Computed values

In-Zn-O in the amorphous phase (In:Zn at. ratio 5:1), O atom (bonded to 3 In and 1 Zn; 3.90 Å from the defect) at interstitial H (charge -1; as a hydroxyl; nearest metals In at 2.4 Å, In at 2.7 Å, In at 2.7 Å, In at 2.7 Å and In at 2.8 Å); r2SCAN (remark: such values missed their lab check; a learned potential made the glass; it may ionize in a larger cell; metals trap two of the electrons, and in HSE06 such forms are almost never as stable as charge +1); quadrupole coupling C_Q of ¹⁷O 2.66 MHz; field-gradient asymmetry η 0.58
amorphous In-Ga-Zn oxide (In:Ga:Zn = 2:2:1), O atom (of a hydroxyl; neighbours Ga at 1.93 Å (which has 5 O), In at 2.19 Å (6 O); H at 1.001 Å; 1.0 Å from the defect) at interstitial H (charge -1; as a hydroxyl; nearest metals Ga at 2.3 Å, In at 2.5 Å, In at 2.7 Å, In at 2.9 Å and Zn at 3.2 Å); r2SCAN (remark: such values missed their lab check; a learned potential made the glass; metals trap two of the electrons, and in HSE06 such forms are almost never as stable as charge +1); quadrupole coupling C_Q of ¹⁷O 5.18 MHz; field-gradient asymmetry η 0.43
non-crystalline In–Ga–Zn oxide with [In]:[Ga]:[Zn] = 1:1:4, O atom (bonded to 1 In, 1 Ga and 2 Zn at 1.84 to 2.28 Å), no defects, quench #2; LAK on r²SCAN geometries (remark: such values missed their lab check; a learned potential made the glass); quadrupole coupling C_Q of ¹⁷O 2.75 MHz
In-Zn-O in the amorphous phase (In:Zn at. ratio 1:3), O atom (bonded to 4 Zn; 3.02 Å from the defect) at an O vacancy holding one H (charge -1; as H on metal; the missing O was bonded to 4 Zn; nearest metals Zn at 1.3 Å, Zn at 1.7 Å, Zn at 1.7 Å, Zn at 2.8 Å and In at 3.3 Å); LAK on r²SCAN geometries (remark: such values missed their lab check; a learned potential made the glass; it may ionize in a larger cell; metals trap two of the electrons, and in HSE06 such forms are almost never as stable as charge +1; includes a lasting rearrangement of the glass); quadrupole coupling C_Q of ¹⁷O 2.54 MHz
non-crystalline In–Ga–Zn oxide with [In]:[Ga]:[Zn] = 10:1:1, O atom (bonded to 4 In; 3.60 Å from the defect) at interstitial H (charge +1; as a hydroxyl; nearest metals In at 2.5 Å, In at 2.6 Å, In at 2.6 Å, In at 2.9 Å and In at 3.1 Å); r2SCAN (remark: such values missed their lab check; a learned potential made the glass); quadrupole coupling C_Q of ¹⁷O -2.82 MHz; field-gradient asymmetry η 0.73
amorphous InGaZnO4 (a-InGaZnO4), O atom (bonded to 1 In and 2 Ga; 3.47 Å from the defect) at interstitial H (charge -1; as H on metal; nearest metals Ga at 1.8 Å, In at 2.0 Å, Zn at 2.3 Å, Ga at 2.9 Å and In at 3.2 Å); r2SCAN (remark: such values missed their lab check; a learned potential made the glass; usually not the lowest form at this charge; includes a lasting rearrangement of the glass); quadrupole coupling C_Q of ¹⁷O 5.67 MHz; field-gradient asymmetry η 0.16
non-crystalline In–Ga–Zn oxide with [In]:[Ga]:[Zn] = 3:1:1, O atom (bonded to 1 In and 2 Zn at 1.90 to 2.11 Å), no defects, quench #3; r2SCAN (remark: such values missed their lab check; a learned potential made the glass); quadrupole coupling C_Q of ¹⁷O 3.20 MHz; field-gradient asymmetry η 0.23
In-Zn-O in the amorphous phase (In:Zn at. ratio 1:1), O atom (bonded to 2 In and 2 Zn; 3.16 Å from the defect) at an O vacancy (charge +2; the missing O was bonded to 2 In and 1 Zn; nearest metals In at 2.1 Å, Zn at 2.2 Å, In at 2.3 Å, Zn at 2.9 Å and In at 2.9 Å); r2SCAN (remark: such values missed their lab check; a learned potential made the glass); quadrupole coupling C_Q of ¹⁷O -3.00 MHz; field-gradient asymmetry η 0.85
In-Zn-O in the amorphous phase (In:Zn at. ratio 1:2), O atom (bonded to 4 Zn; 3.15 Å from the defect) at an O vacancy (charge +2; the missing O was bonded to 1 In and 3 Zn; nearest metals In at 2.3 Å, Zn at 2.4 Å, Zn at 2.5 Å, Zn at 2.7 Å and Zn at 3.3 Å); r2SCAN (remark: such values missed their lab check; a learned potential made the glass); quadrupole coupling C_Q of ¹⁷O -2.40 MHz; field-gradient asymmetry η 0.85
Ga-Zn-O in the amorphous phase (Ga:Zn at. ratio 1:2), O atom (bonded to 4 Zn; 3.14 Å from the defect) at interstitial H (charge +1; as a hydroxyl; nearest metals Ga at 2.4 Å, Zn at 2.5 Å, Zn at 2.5 Å, Zn at 2.6 Å and Zn at 2.8 Å); r2SCAN (remark: such values missed their lab check; a learned potential made the glass; includes a lasting rearrangement of the glass); quadrupole coupling C_Q of ¹⁷O -1.90 MHz; field-gradient asymmetry η 0.70
non-crystalline In–Ga–Zn oxide with [In]:[Ga]:[Zn] = 4:1:1, O atom (bonded to 4 In; 3.42 Å from the defect) at an O vacancy (charge +2; the missing O was bonded to 3 In and 1 Zn; nearest metals In at 2.4 Å, In at 2.6 Å, Zn at 2.6 Å, In at 2.7 Å and In at 3.3 Å); HSE06 on r²SCAN geometries (remark: such values missed their lab check; a learned potential made the glass); quadrupole coupling C_Q of ¹⁷O 1.79 MHz
amorphous Ga-Zn oxide (Ga:Zn = 1:1), O atom (bonded to 3 Ga at 1.84 to 1.90 Å), defect-free, quenched sample 1; r²SCAN with semicore states (remark: such values missed their lab check; a learned potential made the glass); quadrupole coupling C_Q of ¹⁷O 6.38 MHz